{"compound": "monoclinic K₂Cu₂Cl₃Br₃", "space_group": "Cm, #8", "method": "GGA-PBEsol", "average nearest-neighbor distance around K (CN = 11) [Å]": 3.479}